[SevenNet-0+D3(BJ) (machine-learned potential)] rhombohedral Al₄C₃ (10-11) in R-3m, 5.8 Å thick film: surface energy = 1.9 J m⁻²
[PBE+D3(BJ)] CuPt-ordered GaP₀.₅As₀.₅ (11-20), 3.9 Å thick film: surface energy = 0.7 J m⁻²
[r²SCAN] wurtzite AlN (10-10) in P6₃mc, 8.1 Å thick film: surface energy = 2.4 J m⁻²
[PW91] PdSi (001) in P4/nmm, 5.0 Å thick film (remark: doubtful: it includes the strain energy of another functional's geometry): surface energy = 0.9 J m⁻²